Calculated properties

At the PBE0-D3(BJ)//ωB97X-D3(BJ) level, the dissociative attachment process e + GaH(NH₂)₂ → H + Ga(NH₂)₂⁻ in the gas phase (remark: not checked against measurements) shows a thermochemical threshold energy at 0 K of 2.06 eV.